First-principles data

rhombohedral ZnGeO3(0001) grown on α-SeO2(100) was studied in r2SCAN+rVV10 with HSE06 band edges, where its valence band offset of the film with respect to the substrate equals 2.47 eV and its conduction band offset of the film with respect to the substrate equals 1.91 eV.
Within r2SCAN+rVV10, R-3m Bi3Se4(0001) on R-3c Ga2O3(0001) is found to have a d_min (film–substrate) of 2.59 Å and an interfacial dipole energy of -0.65 eV.
Within a dielectric-dependent hybrid+SOC, a KNbO3/Ba0.5Pb0.5TiO3 heterostructure on KNbO3(001) (remark: this method failed a lab check: barrier for electrons) is found to have a conduction band offset of the second layer with respect to the first layer of 0.381 eV.
Pm-3m PdCu3(110) on F-43m BN(110) was studied in r2SCAN+rVV10 with HSE06 band edges (remark: this method failed a lab check: a barrier's change between two metals on one substrate), where its ΦBn equals 2.90 eV and its ΦBp equals 2.89 eV.
Within r2SCAN+rVV10, the Au(001)/CoSi2(110) (fluorite structure) interface is found to have a separation work of 2.79 J/m², a work of adhesion Wad (at most 2γ_metal) of 2.79 J/m², a Young contact angle θY of 0 deg and a vertical distance across the interface of 2.01 Å.
Within r2SCAN, the PdTe2/4H-SiC(000-1) contact is found to have a specific interface energy γi of 1.25 J/m².
VAgP2Se6 (2L) was studied in r2SCAN+rVV10, where its normal stiffness equals 48.1 GPa/nm, its interlayer shear stiffness equals 11.9 GPa/nm and its vdW gap between facing atomic planes equals 3.209 Å.
Within r2SCAN+rVV10, a SnS/PtTe2 van der Waals heterostructure is found to have an Eb of 20.40 meV Å⁻², a d_interlayer of 3.388 Å and an interface dipole potential step of -0.133 eV.